Calculated properties

CdLiNaO2 (C2/m) (+1.5% biaxial strain in the (001) plane) was studied in GW (G0W0 from r2SCAN), where its calculated E_g (direct) equals 2.595 eV.
Within HSE06, Al2GaAs3 (P3m1) (+1% biaxial strain in the (10-10) plane) is found to have a calculated E_g (direct) of 1.887 eV.
YLa3Se6 (P3m1) was studied in r2SCAN, where its calculated E_g (direct) equals 2.187 eV.
Within TASK, NaCuHgSnSSe3 (P1) is found to have a calculated E_g (direct) of 0.574 eV.
Within LDA, AuLaSe2 (C2/m) (-3% biaxial strain in the (001) plane, other dimensions held) is found to have a calculated E_g (direct) of 0.924 eV.
Within DD-r2SCANH, GeO2 (I41/amd) is found to have a calculated E_g (direct) of 6.610 eV. Experiment gives GeO2 (rutile, P42/mnm) an optical gap of 5.35 eV (direct-allowed transition).
Within AM05, Ga4N2PAs (I-4) is found to have a calculated E_g (direct) of 1.003 eV.
TiO2 (Ibam) was studied in DD-r2SCANH, where its calculated E_g (direct) equals 6.741 eV. As measured, TiO2 (anatase, I41/amd) has a smallest direct gap of 3.5 eV.
TlCdRhI6 (P312) was studied in WC, where its calculated E_g (direct) equals 1.151 eV.
Within DD-RSH-CAM+SOC, Sr2Li2AsPO8 (Amm2) is found to have a calculated E_g (direct) of 8.263 eV.
K5H4Br (Immm) (on the lattice of K5H4Cl) was studied in LDA, where its calculated E_g (direct) equals 3.297 eV.
Within rSCAN, Ca2KRbSb2 (P4mm) is found to have a calculated E_g (direct) of 1.982 eV.
PtKCsH2 (R3m) (on the lattice of CsRbPtH2) was studied in HSE06, where its calculated E_g (direct) equals 3.264 eV.
GeSiO4 (Cmmm) (at 4 GPa) was studied in MGGAC, where its calculated E_g (direct) equals 4.770 eV.
Within SCAN, Cs2PdBr4 (I4/mmm) is found to have a calculated E_g (direct) of 1.809 eV.
Within SCAN0, Al2Sc3N5 (R-3m) (+3% biaxial strain in the (0001) plane, other dimensions held) is found to have a calculated E_g (direct) of 3.996 eV.